Computed values

According to r²SCAN+rVV10, hexagonal Na5MgSnSb (P-6m2) has a formation energy of -0.4 eV/atom.
According to GGA-PBE, orthorhombic CrHSeS (Imma) has a formation energy of -0.4 eV/atom.
At the r²SCAN+D3 level, monoclinic Bi2O2(TeO3) (P21) shows a formation energy of -1.3 eV/atom.
According to r²SCAN, orthorhombic Ni2Se3 (Cmc21) has a formation energy of -0.3 eV/atom.